DFT results

Measurements on unstrained ZnO (P63mc) find a band gap of 3.44 eV. We ran r2SCAN+D3(BJ)-ATM on wurtzite ZnO (-1.6% uniaxial strain along [1-100]) and found that its calculated smallest direct gap is 1.219 eV. When Cd<sub>2</sub>AsCl [P3m1, No. 156] (-3.6% biaxial strain in the (0001) plane, other dimensions held) is calculated with CHGNet 0.3.0 (machine-learned potential), the energy relative to the unstrained cell is 15.72 meV/atom and the mean in-plane stress, positive in tension is -2.114 GPa.